Simulation summary

At the r2SCAN+rVV10 level, a slab model of the tetragonal ZrO<sub>2</sub> (110) surface (P42/nmc, free-standing, 6 cation layers) (Miller indices referred to a 3.6 × 3.6 × 5.2 Å cell, under +1.5% biaxial strain, clean surfaces, symmetry-constrained) (remark: this method missed its lab check; keeps its phase only while its symmetry is held) shows a change from the bulk in the spacing between cation layers 1 and 2 (counted from the surface, mean of both faces) of 2.2 %, a change from the bulk in the spacing between cation layers 2 and 3 (counted from the surface, mean of both faces) of 1.2 % and a change from the bulk in the spacing between cation layers 3 and 4 (counted from the surface, mean of both faces) of 0.8 %.

At the r2SCAN+rVV10 level, a free-standing (-101) film of 16 cation layers cut from monoclinic (P21/c) Hf0.5Zr0.5O2 (Hf and Zr in alternate planes, bare) (remark: this method missed its lab check) shows a change from the bulk in the spacing between cation layers 1 and 2 (counted from the surface, mean of both faces) of -9.6 %, a change from the bulk in the spacing between cation layers 2 and 3 (counted from the surface, mean of both faces) of -1.7 %, a change from the bulk in the spacing between cation layers 3 and 4 (counted from the surface, mean of both faces) of 1.1 %, a change from the bulk in the spacing between cation layers 4 and 5 (counted from the surface, mean of both faces) of -0.8 %, a change from the bulk in the spacing between cation layers 5 and 6 (counted from the surface, mean of both faces) of -0.2 % and a change from the bulk in the spacing between cation layers 6 and 7 (counted from the surface, mean of both faces) of 0.1 %.

According to r2SCAN+rVV10, a free-standing (001) film of 6 cation layers cut from monoclinic (P21/c) HfO2 (with 2 × (O replaced by NH) on each face per 26 Å² cell) (remark: not checked against measurements) has a change from the bulk in the spacing between cation layers 1 and 2 (counted from the surface, mean of both faces) of -2.5 %, a change from the bulk in the spacing between cation layers 2 and 3 (counted from the surface, mean of both faces) of 0.9 % and a change from the bulk in the spacing between cation layers 3 and 4 (counted from the surface, mean of both faces) of 1.0 %.